Computed values

According to r2SCAN+D3(BJ), monoclinic C₂N₄O₄Se₃ [C2/c] has a unit-cell edge length a of 13.98 Å, a cell length b of 8.681 Å, a length of lattice vector c of 8.624 Å, a D_calc of 3.049 g/cm3, a mean NN distance of 1.442 Å and a conventional-cell β of 127.5 deg.

At the hybrid DFT (HSE06) level, PbBPO5 [P3121] shows a calculated lowest direct band-gap energy E_dir of 6.193 eV and a median energy of optical transitions of 11.63 eV.

According to hybrid DFT (HSE06), tetragonal Ba₅As₂OSe [P4/mmm] has a calculated lowest direct band-gap energy E_dir of 1.256 eV and a median energy of optical transitions of 4.527 eV.

At the r2SCAN+D3(BJ)-ATM level, C12H4I4O2S4 [P-1] (at 3 GPa) shows a calculated band gap of 0.00 eV.

According to DFT-PBEsol, Ir2RhSe8 [P-1] has a formation energy of -0.37 eV/atom.

According to N12, Pb5Ge4Si7 [Pm] (remark: doubtful: it includes the strain energy of another functional's geometry) has a formation energy of 0.35 eV/atom.

According to r2SCAN+rVV10, orthorhombic CSe₂ [Cmce] (at 4 GPa) has an effective mass of electrons of 0.63 mₑ.

At the DFT (LDA) level, AuPF6 [Fm-3m] shows a calculated band gap of 1.20 eV.